DFT results

| crystal | space group | system | method | remark | result |
|---|---|---|---|---|---|
| nickel cluster (n = 2) on a bare TaC(100) substrate | - | lowest flat-lying form | r2SCAN+rVV10 | - | shortest Ni-Ni distance within the cluster 2.32 Å; shortest distance to a surface C atom 1.79 Å; net Bader charge on the cluster -0.32 e; net Hirshfeld spin moment on the cluster 0.0 μB; adhesion energy against the free cluster frozen in this shape (positive if bound) 5.96 eV |
| aqueous conversion of [Te(H2PO4)(OH)3] (seesaw, singlet, ligand bound by 1 phosphoryl O, protonated at phosphoryl O ×2) to [Te(H2PO4)(OH)3(H2O)] (square pyramidal, singlet, ligand bound by 1 phosphoryl O, protonated at phosphoryl O ×2) | - | balanced by liquid water; ligand, in any protonation state: phosphate | r2SCAN-D4/SMD//B3LYP-D4 with no outer waters | not checked against measurements | standard Gibbs energy change at 25 °C 6.1 kJ/mol |
| restructured C54 TiSi2(001) with 7.7 F nm⁻² adsorbed on the initially bare surface | - | removal of one surface atom as SiF4(g), 1.57 nm² cell | RPBE//r2SCAN+rVV10 | not checked against measurements; a rebuilt layer, which a real surface needn't reach; an upper bound | removal energy (at the easiest site found, with any ligands taken from the surface) -0.39 eV |
| Nb_6 cluster on the clean Ta-terminated θ-TaN(0001) surface | - | lowest form found, unreacted with the surface | r2SCAN+rVV10 | this method missed its lab check; a larger cell may hold a lower, longer shape; the program warned about an electronic state; the slab's magnetism may be an artefact | binding energy per atom against isolated adatoms (positive if bound) 0.36 eV; energy to detach one atom as an isolated adatom 0.47 eV; energy per atom relative to the bulk metal 0.26 eV; binding energy per atom against free atoms (positive if bound) 6.50 eV; energy to split into adsorbed clusters of 4 and 2 atoms 0.31 eV; energy to split into adsorbed clusters of 3 and 3 atoms 0.76 eV |
| perovskite SrTiO3 with 3 Nd for Sr and 3 Al for Ti in 8 formula units | - | one quasi-random cell, stress-free, space group P1 | r2SCAN+rVV10 | not checked against measurements | mean bond length of Al 1.915 Å; shortest bond of Al 1.893 Å; effective coordination number of Al 6; largest displacement of Al from its ideal site 0.02 Å; largest displacement of O from its ideal site 0.43 Å |
| HCl-assisted oxidation of Si(OSiH3)(SiH3)2-H at its Si-H bond by H2O2 in aqueous solution (Si native oxide cluster model) | - | 3 further explicit waters, etchant at 1 mol/L, its parts already together, multistep oxidation | PBE0-D3(BJ)/SMD//B3LYP-D4 | this method missed its lab check; in ωB97M-V/SMD it lies below a neighboring minimum, so is no barrier from that side | Gibbs energy of the first transition state relative to the separated reactants (Si-O forms and 2 H transfers, 25 °C) 101.0 kJ/mol |
| wurtzite AlN | P63mc | Pt on Al's site, charge +1, 2 unpaired electrons, no free-carrier scattering, averaged over directions | PBEsol (partly with r2SCAN force constants) + T-matrix and Boltzmann transport | the same calculation in r2SCAN missed its lab check on dopants that give free carriers; the defect's scattering is probably a little low; leaves out scattering by the defect's spin or reorientation | threshold defect concentration (lowering the lattice thermal conductivity at 300 K by 10%) 1.7e+18 cm⁻³; threshold defect concentration (lowering the lattice thermal conductivity at 300 K by 50%) 3.6e+19 cm⁻³ |
| Ru(PF3)5* → Ru(PF3)4* + PF3* on Ru(0001) precovered with 2.5 I atoms/nm² | - | 1.59 nm² cell | RPBE//rev-vdW-DF2 | an adsorbed state may be short-lived; the layer rearranges into a lower form than its reference; the layer has a lower arrangement that the search missed; the search may have missed a lower arrangement of the layer; the saddle is mainly another motion than the bond's breaking; further bonds break past the saddle | reverse activation barrier from the separately adsorbed products 2.75 eV |
| GaN | P63mc, hexagonal | interstitial copper at an a-type threading edge dislocation (TED), Burgers vector 1/3⟨11-20⟩, line along [0001], glide plane (1-100), core structure: 8 ring, one defect per 10.4 Å of line | r²SCAN | not checked against measurements | transition level above the bulk valence band (+1/0, at the core) 1.45 eV; transition level above the bulk valence band (0/-1, at the core) 1.49 eV |
| α-cristobalite SiO2(101) at a hydroxyl coverage of 4.9 nm⁻² (one OH per silanol Si) | - | reaction Al-O-H* + SiMe3(NMe2) → Al-O-SiMe3* + HNMe2 (next cycle's ligand exchange; following O-H* + AlMe3 → O-AlMe2* + CH4 and then O-AlMe2* + H2O → O-AlMe(OH)* + CH4 and then O-AlMe(OH)* + H2O → O-Al(OH)2* + CH4; the grafted Al is bonded to one O and one OH of the surface), 1.63 nm² cell | r2SCAN+rVV10 | this method missed its lab check on barriers; a higher saddle may lie on the way; the barrier may be largely the molecule's release from another site; the saddle covers only a later part of the step; the saddle covers only part of the step; the starting surface has a lower form | reverse barrier (from the adsorbed products) 1.05 eV |
| non-crystalline HfAl2O5 | - | one Ar atom, at one cell's lowest site, centred 0.74 Å from the nearest atom of the undisturbed glass, closest contact Ar to O 2.59 Å | PBE0-D3(BJ) on r2SCAN+rVV10 geometries | not checked against measurements; a learned potential made the glass; bonds of the glass change; counted from a lower form of the glass | solution energy (from the free gas, negative if bound) 2.02 eV |
| a-InGaZnO (In:Ga:Zn = 5:1:6) | - | O atom (bonded to 2 In and 2 Zn; 3.08 Å from the defect) at an O vacancy holding one H (charge +1; as H on metal; the missing O was bonded to 2 In and 2 Zn; nearest metals In at 1.8 Å, In at 2.1 Å, Zn at 2.4 Å, Zn at 2.7 Å and Zn at 2.9 Å) | r²SCAN | such values missed their lab check; a learned potential made the glass; includes a lasting rearrangement of the glass | quadrupole coupling C_Q of ¹⁷O -2.41 MHz; field-gradient asymmetry η 0.79 |
| 6-atom iron cluster supported on bare β-Si3N4(0001) | - | lowest form found, unreacted with the surface | rev-vdW-DF2 | the same calculation in r2SCAN+rVV10 missed its lab check; an atom lies within the surface; its magnetic state differs between methods; the surface is metastable, as it has a lower form; the flat form isn't level | energy to detach one atom as an isolated adatom -0.30 eV |
| gas-phase ligand exchange Hf(N(CH3)2)4 + SiH2Cl2 → Hf(N(CH3)2)3Cl + SiH2ClN(CH3)2 | - | - | ωB97M-V//ωB97X-D3(BJ) | - | Eckart tunneling factor at the highest transition state (100 °C) 1; Eckart tunneling factor at the highest transition state (200 °C) 1; Eckart tunneling factor at the highest transition state (300 °C) 1; Eckart tunneling factor at the highest transition state (400 °C) 1 |
| antipolar orthorhombic (Pbca) Hf0.75Zr0.25O2 with La on 6.25% of the cation sites and compensating vacancies on 1.56% of the O sites | - | stress-free, one quasi-random Hf23Zr7La2O63 cell | r2SCAN+rVV10 | not checked against measurements | energy relative to the polar Pca21 phase -10.8 meV per formula unit |
| a-InGaZnO (In:Ga:Zn = 2:1:1) | - | O atom (neighbours Ga at 1.86 Å (which has 4 O), Zn at 1.92 Å (4 O), In at 2.14 Å (6 O)), defect-free, quenched sample 6, 1 eV broadening, energy scale calibrated to ZnO's measured peak | LAK with a full core hole on r2SCAN geometries | such values missed their lab check; a learned potential made the glass | onset of the O K-edge absorption (where the cross-section reaches 0.25 Mb) 531.87 eV; centroid of the O K-edge absorption (over 528 to 548 eV) 538.43 eV; peak energy of the O K-edge absorption (1st of 3 peaks) 533.4 eV; peak energy of the O K-edge absorption (2nd of 3 peaks) 535.8 eV; peak energy of the O K-edge absorption (3rd of 3 peaks) 537.6 eV |
| breaking of the Ti-O bond in a cluster model of TiO2, Ti(OH)3-OTi(OH)3, on reaction with F⁻ in the aqueous phase | - | 1 further explicit water, etchant at 1 mol/L, a path on which the metal first binds the new group | ωB97M-V/SMD//B3LYP-D4 | this method missed its lab check; includes the metal's uptake of water; the metal may hold too few waters; with so few waters the separated reactants lie too high, so the etchant seems too reactive; forms with a further bridge, which can be much lower, were left out | electronic energy of the reactant complex relative to the separated reactants -91.2 kJ/mol; electronic energy of the first transition state relative to the separated reactants (Ti-F forms) -76.9 kJ/mol; electronic energy of the intermediate relative to the separated reactants (with the bond whole and a new group other than water on the metal) -114.5 kJ/mol; electronic energy of the second transition state relative to the separated reactants (Ti-O breaks) -71.1 kJ/mol; electronic energy of the product complex relative to the separated reactants -83.8 kJ/mol |
| bixbyite In2O3 | Ia-3 | Mg on In's site next to N on O's site, in its lowest form at each charge | HSE | the supercell may bias an open shell's anisotropy; not checked against measurements | transition level above the valence band top at a hydrostatic volume change of -1.5% (+2/+1) 1.857 eV; transition level above the valence band top at a hydrostatic volume change of +1.5% (+2/+1) 2.006 eV; transition level above the valence band top at -2% biaxial strain in the (001) plane in the most favourable orientation (+2/+1) 1.799 eV; transition level above the valence band top at +2% biaxial strain in the (001) plane in the most favourable orientation (+2/+1) 1.994 eV; transition level above the valence band top at -1% strain under uniaxial stress along [110] in the most favourable orientation (+2/+1) 1.893 eV; transition level above the valence band top at +1% strain under uniaxial stress along [110] in the most favourable orientation (+2/+1) 1.948 eV |
| Ga-Zn-O in the amorphous phase (Ga:Zn at. ratio 1:2) | - | Ga atom (bonded to 5 O; to 4 O without the defect; 3.58 Å from the defect) at an O vacancy (charge +2; the missing O was bonded to 1 Ga and 2 Zn; nearest metals Zn at 1.7 Å, Ga at 2.6 Å, Zn at 3.1 Å, Zn at 3.2 Å and Ga at 3.3 Å) | LAK on r2SCAN geometries | such values missed their lab check; a learned potential made the glass; the sign means little, as η is near 1 | quadrupole coupling C_Q of ⁷¹Ga 23.5 MHz |
| hexagonal La2O3 | P-3m1, trigonal | Si_La–Y_La, charge 0, spin 1/2, about Cs symmetry, nucleus: La with 7 O at 2.37 to 2.83 Å, 5.2 Å from the atom with the most spin | HSE | this charge is never the stable one; the isotropic part lacks core polarization | isotropic ¹³⁹La hyperfine coupling a -8.00 MHz; axial ¹³⁹La hyperfine coupling b (A∥ = a + 2b) 3.27 MHz |
| Cu | Fm-3m | cleavage through a sheet of Al on Cu sites in the (111) plane, 2.01 Al per nm² or 1 per 9 primitive cells of the plane, neutral cell, cut between atomic planes 2.06 Å apart | r2SCAN+rVV10 on r2SCAN geometries | the same calculation in r2SCAN missed its lab check | change in the relaxed work of separation per Al atom (its segregation energy from the crystal to the new surface, negative if it embrittles) -0.24 eV; relative change in the relaxed work of separation (from the pure crystal's) -2.1 % |
| cubic BN | - | C_N–C_N, charge +1, spin 1/2, about C2v symmetry, nucleus: B with 3 N at 1.56 to 1.57 Å and 1 C at 1.57 Å, 1.57 Å from the atom with the most spin, mean of 4 alike | HSE | - | quadrupole coupling eQVzz/h of ¹¹B -1.02 MHz; field-gradient asymmetry η 0.12; net spin on the atom (in its Voronoi cell) 0.003 electrons; net s spin on the atom (in its PAW sphere) -0.001 electrons; net p spin on the atom (in its PAW sphere) 0.002 electrons |
| aqueous cleavage of the Si-O bond of SiF3-OAl(OH)3⁻ (a cluster model of a silicate of Al) by HF with H3O⁺ | - | 3 further explicit waters, etchant at 1 mol/L, its parts already together, associative path | ωB97M-V/SMD//B3LYP-D4 | this method missed its lab check; in ωB97M-V/SMD it lies below a neighboring minimum, so is no barrier from that side; includes the metal's uptake of water; the metal may hold too few waters; forms with a further bridge, which can be much lower, were left out | Gibbs energy of the fourth transition state relative to the separated reactants (H transfer, 25 °C) -54.2 kJ/mol |
| amorphous In-Ga oxide (In:Ga = 3:1) | - | In atom (bonded to 5 O; to 6 O without the defect; 2.45 Å from the defect) at an O vacancy holding two H (charge +2; as one H on metal and a hydroxyl; the missing O was bonded to 3 In and 1 Ga; nearest metals In at 2.1 Å, Ga at 2.2 Å, In at 2.2 Å, In at 2.5 Å and In at 3.4 Å) | r²SCAN | such values missed their lab check, which had only other elements; a learned potential made the glass | quadrupole coupling C_Q of ¹¹⁵In -245 MHz; field-gradient asymmetry η 0.65 |
| hydroxylated α-Al2O3(0001), with 5.1 terminal OH and 5.1 bridging OH per nm² | - | reaction O-H* + MgCp2 → O-Mg(C5H5)* + CpH (first ligand exchange), 1.37 nm² cell | rev-vdW-DF2//r2SCAN+rVV10 | not checked against measurements | reaction energy (from the separated reactants to the separated products, at the best site found) -1.84 eV |
| amorphous CaMgSi2O6 | - | reaction Si-O + HF → Si-F + H-O of one molecule with one Si-O bond, at one 1.62 Å bond picked for a low transition state, with the attacked Si bonded to 4 O, and the leaving O to 1 Si and 2 Mg at angles of 110° and 120° to the bond, at the transition state | r2SCAN+rVV10 | a learned potential made the glass; other bonds change too; the highest of 2 saddles; the attacked bond doesn't fully break | Bader charge of the attacked Si 3.23 e; Bader charge of the leaving O -1.62 e; Bader charge of the molecule's F -0.82 e; Bader charge of the transferred H 0.78 e |
| a-InGaZnO (In:Ga:Zn = 2:3:1) | - | Ga atom (with a share of the trapped electrons; neighbours O at 1.86, 1.87 and 1.97 Å; nearest metal Ga at 2.39 Å; 2.34 Å from the defect) at interstitial H (charge -1; as a hydroxyl; nearest metals Ga at 2.3 Å, Zn at 2.5 Å, In at 2.6 Å, Ga at 3.1 Å and In at 3.1 Å) | LAK on r2SCAN geometries | such values missed their lab check; a learned potential made the glass; metals trap two of the electrons, and in HSE06 such forms are almost never as stable as charge +1; includes a lasting rearrangement of the glass | quadrupole coupling C_Q of ⁷¹Ga -27.3 MHz; field-gradient asymmetry η 0.83 |
| amorphous AlOF | - | ligand transfer F* + HI → I* + HF, which hands I to a top Al atom (originally bonded to 4 F and 2 O), 1.39 nm² cell | ωB97M-V//r2SCAN+rVV10 | r2SCAN+rVV10 missed its lab check on barriers; a higher saddle may lie on the way; a lower path may exist; one site of one small amorphous model; the barrier may be largely the molecule's release from another site; the starting site has a lower form | activation barrier (from the adsorbed state) 0.98 eV; transition-state energy (relative to the separated reactants) 0.37 eV; reverse barrier (from the adsorbed products) 0.04 eV; overall barrier (largest rise from any state to a later one, desorption included) 1.05 eV |
| CdF2(111) | - | ligand transfer F* + BCl3 → Cl* + BFCl2, which hands Cl to a top Cd atom (originally bonded to 7 F), 1.50 nm² cell | RPBE//r2SCAN+rVV10 | not checked against measurements | energy of the most strongly bound state found (relative to the separated reactants) -1.48 eV; reaction energy (from the most strongly bound state found to the separated products) 0.41 eV |
| Ba:HfO2 in the antipolar Pbca phase, 6.25 cation% Ba, with compensating V_O on 3.12% of O sites | - | clamped to the polar phase's (111) plane at 0% biaxial strain, in its own lowest orientation, one quasi-random Hf30Ba2O62 cell | GGA-PBEsol | not checked against measurements | calculated band gap (counting any defect levels) 4.05 eV |
| As dangling bond (backed by two Ga and one As) with added F near the interface of Al2O3 on As-terminated GaAs(001) | - | 1.2 Å into the GaAs from interface 2, the lower As-terminated (001) face of GaAs against Al2O3 | TASK | one site in one model; one charge is only metastable; a lower structure may be missing; the passivant doesn't stay bonded at the defect; the defect moves or rebonds away from this site; its depth differs with its charge; the same calculation in HSE06 missed its lab check | transition level above valence band of GaAs (-1/-2) -0.34 eV |
| isolated slab with 6 metal-atom layers built from bulk P42/nmc ZrO2 in the (101) orientation | - | indexed on a 3.6 × 3.6 × 5.2 Å cell, bare, doped with 1 Nb for Zr and 1 N for O per 45 Å² cell, dopants in the second cation layer | r2SCAN+rVV10 | not checked against measurements; the k-mesh can miss a band edge | ionisation energy (face near the dopants) 7.14 eV; ionisation energy (far face) 7.15 eV; electron affinity (face near the dopants) 3.49 eV; electron affinity (far face) 3.50 eV; calculated band gap (counting any surface states) 3.64 eV |